Q: What does r2SCAN give for LaGaAl3 (Fmm2)?
A: The calculated VBM–CBM gap is 0.00 eV.

Task: estimate the PET-MAD-S 1.6 (machine-learned potential) result for spinel MgIn2O4 (Fd-3m).
Answer: volume per atom 12.7 A^3/atom

Task: estimate the r2SCAN result for Pd3Ag (Pm-3m) (-0.75% biaxial strain in the (001) plane) (remark: without LO-TO splitting).
Answer: highest optical phonon frequency at Γ 212 1/cm

Task: estimate the r2SCAN result for monoclinic Ga2Al2B2Sb5P (C2, no. 5).
Answer: volume per atom 23.7 A^3/atom

Q: What does LDA give for orthorhombic LaYBi2O4Se2 (Amm2, no. 38)?
A: The hole effective mass (harmonic mean over directions) is 0.699 m₀.

Task: estimate the PBEsol result for hexagonal Hf2ZnN (P6_3/mmc, no. 194) (P = 4.5 GPa) (remark: without LO-TO splitting).
Answer: highest optical phonon frequency at Γ 574 1/cm

Task: estimate the MS-B86bl result for tetragonal HfIr4Al3 (P4/mmm, no. 123).
Answer: formation enthalpy -0.98 eV/atom

Q: What does r2SCAN+D3(BJ) give for Li2Cu (I4/mmm) (on the lattice of Ag2Cu)?
A: The near-Fermi-level density of states (DOS, window half-width ≈ 0.2 eV) is 0.376 states/eV per atom and the avg. Fermi velocity vF is 7.001 10⁵ m/s.

Task: estimate the PBEsol result for cubic ZnRh2 (Fd-3m, no. 227).
Answer: lowest zone-center optical phonon frequency (negative if imaginary) -129.1 1/cm

Task: estimate the LDA result for monoclinic Mg3NCl2I (Pm, no. 6) (remark: doubtful).
Answer: hole effective mass (harmonic mean over directions) 0.634 m₀

Q: What does rVV10 give for rhombohedral Al2N (R-3m, no. 166)?
A: The volume per atom is 11.3 A^3/atom.

Experimentally, unstrained HfSe2 (CdI2 type, P-3m1) has a = 3.744 Å. Experimentally, unstrained HfSe2 (P-3m1) has a density of 7.46 g/cm³.
Q: What does r2SCAN+D3(BJ) give for CdI2-type HfSe2 (+0.5% strain applied along the [0001] axis)?
A: The lattice constant a is 3.743 Å, the c is 6.230 Å, the ρ is 7.391 g/cm³, the average nearest-neighbor distance is 2.662 Å, the shortest bond length from Hf to its first coordination sphere is 2.662 Å and the longest Hf bond length in the first coordination shell is 2.662 Å.